* Ir5Sn6Bi [I4mm, No. 107], 119Sn Mössbauer spectrum: r2SCAN mean isomer shift δ with respect to CaSnO3 or SnO2 1.69 mm/s